{"compound": "Zn2TeO5", "space_group": "C2/c", "method": "r2SCAN meta-GGA", "K0 [GPa]": 152}
{"compound": "CuSbTe", "space_group": "C2/m", "method": "r²SCAN+rVV10", "D_calc [g/cm³]": 6.79, "signed distance to the hull of all other phases (positive above) [meV/atom]": 33, "cohesive energy Ec [eV atom⁻¹]": 3.18, "electronic DOS g(EF) [per eV per atom]": 0.35}
{"compound": "Bi2MgO5", "space_group": "Pbca", "method": "HSE06 hybrid DFT", "calculated Eg^dir [eV]": 1.82, "calculated fundamental gap including spin–orbit effects [eV]": 1.81, "D_calc [g/cm³]": 7.82, "signed distance to the hull of all other phases (positive above) [meV/atom]": 44}
{"compound": "(210) D03 Fe3Co surface", "method": "r2SCAN meta-GGA", "WF [eV]": 4.22}